{"formula": "La2Si2O7 (amorphous)", "case": "reaction La-O + HCl → La-Cl + H-O of one molecule with one La-O bond, a single representative La–O bond, 2.64 Å, whose attacked La has 8 O nearest neighbours and whose leaving O has 1 Si and 3 La at angles of 94°, 98° and 113° to it, after the reaction step", "xc": "r2SCAN+rVV10", "remark": "a learned potential made the glass; other bonds change too; the molecule falls apart with no barrier; the attacked bond doesn't fully break", "distance from the attacked La to the leaving O [Å]": 2.75, "distance from the attacked La to the molecule's Cl [Å]": 2.82, "distance from the molecule's Cl to the transferred H [Å]": 3.81, "distance from the leaving O to the transferred H [Å]": 1.05}
{"formula": "(0001)-oriented α-Al2O3 with a hydroxylated surface (15.3 bridging OH sites/nm²)", "case": "band of the Al-O stretch of OH bonded to two Al and Hf (one mode per cell) at the reacting site before the step O-H* + O-Hf(OH)3* → (O)2Hf(OH)2* + H2O (earlier: HfCl4 binds at O-H and loses Cl as HCl, then H2O replaces the grafted group's Cl with OH, releasing HCl (three times)), cell area 1.4 nm²", "xc": "r2SCAN+rVV10", "remark": "not checked against measurements; less sure, as it couples to atoms that were held", "infrared intensity (per cell, field normal to the surface) [km/mol]": 2.6}
{"formula": "monoclinic Ga2O3", "case": "substitutional osmium on the gallium site, gallium site having 6 oxygen neighbours, mean distance 2.00 Å, excess of spin-up over spin-down worth 2 μB at charge +1 and 1 μB at charge 0", "xc": "DD-r2SCAN", "remark": "the host also self-traps holes; such values missed their lab check", "vertical emission energy if radiative (hole capture at charge 0) [eV]": 3.19, "vertical photoionization energy (hole release from charge +1) [eV]": 4.92}
{"formula": "gas-phase conversion of MoF5 to Mo(OOH)F4 via protonolysis by H2O2 with release of HF", "xc": "ωB97X-D3(BJ)", "reaction entropy at 298 K and 1 bar [J/(mol K)]": -30.8, "zero-point contribution to the reaction enthalpy [kJ/mol]": -2.7}
{"formula": "bulk LiF crystal", "sg": "Fm-3m", "case": "etch reaction LiF(s) + PEt3(g) → LiF(PEt3)(g)", "xc": "r2SCAN+rVV10", "overall reaction energy per atom removed [eV]": 2.22}
{"formula": "monoclinic ZrO2", "case": "substitutional technetium on the zirconium site, total magnetic moment 1 μB for q = -2 and 2 μB for q = -3", "xc": "r²SCAN", "remark": "the spin is unsure; a lower electronic state was found; one charge is never the lowest (negative U); one vibration describes it poorly; one charge would lose its carrier to a band; from an extrapolated curve; such barriers missed their lab check, and real ones can be far lower", "Marcus capture barrier (electron capture at charge -2) [eV]": 0.51}
{"formula": "MoP", "sg": "No. 187", "case": "Ni dissolved, chemical potentials bounded by the elemental phases or spontaneous vacancy formation, competing compounds not considered", "xc": "RPBE on r2SCAN geometries", "remark": "the same calculation in r2SCAN missed its lab check", "equilibrium activation energy of diffusion by Mo vacancies, from its most stable site (Mo-rich) [eV]": 5.89, "equilibrium activation energy of diffusion by Mo vacancies, from its most stable site (P-rich) [eV]": 4.26}
{"formula": "amorphous In-Ga-Zn oxide (In:Ga:Zn = 1:1:2)", "case": "O atom (bonded to 1 In, 1 Ga and 2 Zn; 3.48 Å from the defect) at interstitial H (charge -1; as a hydroxyl; nearest metals Zn at 2.5 Å, Zn at 2.5 Å, Zn at 2.7 Å, Ga at 2.8 Å and In at 3.1 Å)", "xc": "r²SCAN", "remark": "not checked against measurements; a learned potential made the glass; it may ionize in a larger cell; metals trap two of the electrons, and in HSE06 such forms are almost never as stable as charge +1; includes a lasting rearrangement of the glass; without the cell's charged background, about 0.2 eV higher per unit of positive charge; with the core hole its sign may differ", "initial-state O 1s binding-energy shift (relative to its element's mean in the defect-free film) [eV]": 0.09, "initial-state O 1s binding-energy shift (relative to the same atom without the defect) [eV]": 0.03}